## defect chalcopyrite zinc aluminum selenide
r2SCAN+rVV10 results
magnetic moment: 0.00 μB per atom

## orthorhombic potassium aluminate, Zn at the Al position
the study of a defect (r2SCAN, along one configuration coordinate) results
width of the defect's emission band at half its height, at 300 K: 0.67 eV
defect's Huang-Rhys factor: 11.9

## Ca7Sr6 in R-3m
r²SCAN results
formation energy: 0.01 eV per atom

## Ag3SmTe3 in R-3
HSE results
remark: 4f levels left out
calculated least direct gap: 1.77 eV
calculated band gap with spin-orbit coupling: 1.45 eV

## MoMn7Li16Te8O48 in R3
r2SCAN+U results
largest atomic moment: 2.68 μB
magnetisation: 0.35 T
lead of parallel spins over the best other order: 3 meV per magnetic atom

## CdGaSbS in Pca21, (010) surface, against: water
band alignment (HSE06, as a correction to r2SCAN+rVV10) results
margin for making hydrogen at pH 7 by HSE06: 0.44 eV
margin for making oxygen at pH 7 by HSE06: -0.12 eV
limiting margin for splitting neutral water by HSE06 at the most stable face: -0.12 eV

## WTi3Bi6O18(-112) surface in P1
r²SCAN results
surface energy: 0.81 J/m²

## MgZn4Te5 in P3m1, interstitial Fe
r2SCAN+rVV10 results
remark: with one Zn atom pushed out of its site, with the framework broken
binding energy of one added Fe atom: -2.71 eV